DFT results

According to DFT (r2SCAN), an ultrathin sheet of Sn2ZnO3 (remark: doubtful: it relaxed to a cell whose proportions differ from the given one's by over 8%) has an ionization potential of 5.5 eV.
At the DFT-LDA level, a neutral Ni vacancy defect (VNi) (site 1 of 2) in RuNi2AgAl4 (P4/mmm, tetragonal) (32-atom cell) shows a mean outward shift of the defect site's first shell of neighbours of -0.010 Å and a largest shift of a host atom of 0.085 Å.
At the DFT-LDA level, the (001) facet of rutile vanadium dioxide (P4_2/mnm, tetragonal) (5.7 Å film) shows a work function of 5.3 eV. As measured, VO2 (P21/c) has a work function of 4.81 eV.
According to DFT (PBEsol), a Ba-on-Sr substitution (BaSr) in Sr6GaN5 (P6_3/mcm, hexagonal) (1 in 12) has a theoretical widest gap near the Fermi level of 0.257 eV and a theoretical gap between filled and empty levels of 0.204 eV.
According to LDA (VWN), the (110) surface of VMn (Pm-3m) (6.0 Å film) (remark: doubtful: it includes the strain energy of another functional's geometry) has a surface energy of 3.7 J/m2.
At the DFT (PBEsol) level, the (010) facet of IrNiGeSi (Pmc2_1, orthorhombic) (5.9 Å film) (remark: doubtful) shows a work function of 4.9 eV.
At the DFT-LDA level, the (100) surface of Ga2BAsSb2 (Imm2) (4.0 Å film) shows a surface energy of 0.5 J/m2.
According to BLYP+D3, ZnPS3 (C2/m, monoclinic) has an electron effective mass of 0.30 m_e.
At the DFT (PBE) level, LiSbSe2 (P2_1/m, monoclinic) shows a volume of 25 Å³/atom.
According to PET-MAD-S 1.6 (machine-learned potential), the (11-20) facet of AlIr (R-3m, rhombohedral) (5.6 Å film) has a surface energy of 2.3 J/m2.
At the DFT (PBE) level, a neutral O vacancy defect (VO) (next to 3 Sn) in ordered Sn0.5Ge0.5O2 (Pmn2_1, orthorhombic) (24-atom cell, from the pure elements) (remark: doubtful: it includes the strain energy of another functional's geometry) shows a formation energy of 3.3 eV.
According to HSE06@PBE, the (010) facet of InGaAlAs3 (Imm2, orthorhombic) (8.3 Å film) has a theoretical smallest direct gap of 1.725 eV.
According to MACE-MPA-0 (machine-learned potential), the (110) surface of NiFe (P4/nmm) (5.3 Å film) has a surface energy of 2.4 J/m2.
At the PBE+D3(BJ) level, an ultrathin sheet of NbSnPtS6 (Cm, monoclinic) (2 layers) shows a mean distance to the nearest neighbour of 2.430 Å, a height between the outermost atoms of 8.753 Å and a mean spacing of the layers of 5.668 Å.
According to DFT (r2SCAN), SnWS2TeSe (P3m1, trigonal) (remark: doubtful: it includes the strain energy of another functional's geometry) has an energy of mixing from SnWS2Se2 and SnWS2Te2 in the P3m1 structure of 29.25 meV/atom.
According to SevenNet-0 (machine-learned potential), the (001) surface of PdAu2 (I4/mmm) (18.1 Å film) has a surface energy of 0.9 J/m2.